{"formula": "H-terminated Si(100)-(2×1) (one H per dimer atom)", "case": "adsorbed product of the step Si-H* + HfCl4 → Si-HfCl3* + HCl, adsorbate coverage of 0.85 per nm²", "xc": "r2SCAN on r2SCAN+rVV10 geometries", "remark": "the product may have lower forms", "adsorbate-induced VL shift vs. the surface before adsorption [eV]": 0.10}
{"formula": "α-cristobalite SiO2(101) with 4.9 single silanols per nm²", "case": "intact adsorbed BH3, coverage 0.61 per nm²", "xc": "r2SCAN on r2SCAN+rVV10 geometries", "adsorbate-induced VL shift vs. the surface before adsorption [eV]": 0.32}
{"formula": "monoclinic HfO2(-111) hydroxylated to 2.3 bridged and 2.3 terminal OH groups/nm²", "case": "intact adsorbed tBuCOOH, adsorbate coverage of 0.76 per nm²", "xc": "r2SCAN on r2SCAN+rVV10 geometries", "remark": "at best metastable, as a reacted form is lower", "adsorbate-induced VL shift vs. the surface before adsorption [eV]": -0.40}
{"formula": "amorphous Al2O3 surface at a coverage of 7.2 F atoms per nm²", "case": "reacted SiF4 (split into F3Si (on Al, F and O) and F (on Al)), adsorbate coverage of 0.90 per nm²", "xc": "r2SCAN on r2SCAN+rVV10 geometries", "remark": "one small patch, and a learned potential made the glass; the surface is metastable, as it has a lower form; other products may be lower", "adsorbate-induced VL shift vs. the surface before adsorption [eV]": 0.28}
{"formula": "β-Si3N4(0001) with 6.0 NH2 and 6.0 NH per nm²", "case": "adsorbed product of the step N-H* + Mo(NtBu)2(NMe2)2 → N-Mo(NtBu)2(NMe2)* + HNMe2, coverage 0.67 per nm²", "xc": "r2SCAN on r2SCAN+rVV10 geometries", "remark": "the product may have lower forms", "adsorbate-induced VL shift vs. the surface before adsorption [eV]": -0.04}